Calculated properties

formula; case; functional; remark; total ionisation cross section σ_ion for 70 eV electrons [Å²]; total ionisation cross section σ_ion for 100 eV electrons [Å²]; total ionisation cross section σ_ion for 200 eV electrons [Å²]; total ionisation cross section σ_ion for 500 eV electrons [Å²]; total ionisation cross section σ_ion for 1000 eV electrons [Å²]
gaseous OsOCl3; name: trichlorooxoosmium; binary-encounter-Bethe (BEB) theory on G0W0 levels//ωB97X-D3(BJ); not checked against measurements; 16.7; 16.2; 12.9; 7.59; 4.61
gaseous GaH2(hmds); name: (bis(trimethylsilyl)amido)dihydridogallium; binary-encounter-Bethe (BEB) theory on G0W0 levels//ωB97X-D3(BJ); not checked against measurements; 32.2; 31.0; 24.2; 14.2; 8.63
gaseous CCl; name: chloromethylidyne radical; binary-encounter-Bethe (BEB) theory on G0W0 levels//ωB97X-D3(BJ); not checked against measurements; 5.17; 5.00; 3.91; 2.26; 1.36
gaseous WI5; name: tungsten pentaiodide; binary-encounter-Bethe (BEB) theory on G0W0 levels//ωB97X-D3(BJ); not checked against measurements; 33.7; 30.6; 22.1; 12.1; 7.11
gaseous BH(CO); name: carbonylhydridoboron; binary-encounter-Bethe (BEB) theory on G0W0 levels//ωB97X-D3(BJ); not checked against measurements; 5.39; 5.33; 4.34; 2.61; 1.60
gaseous Mo(CO)5(PF3); name: pentacarbonyl(trifluorophosphine)molybdenum; binary-encounter-Bethe (BEB) theory on G0W0 levels//ωB97X-D3(BJ); not checked against measurements; 25.6; 26.2; 22.5; 14.1; 8.77
gaseous As(NHMe)3; name: tris(methylamino)arsine; binary-encounter-Bethe (BEB) theory on G0W0 levels//ωB97X-D3(BJ); not checked against measurements; 21.5; 20.8; 16.3; 9.49; 5.73
gaseous MoCl3(OtBu); name: (tert-butoxo)trichloromolybdenum; binary-encounter-Bethe (BEB) theory on G0W0 levels//ωB97X-D3(BJ); not checked against measurements; 28.0; 27.3; 21.5; 12.6; 7.62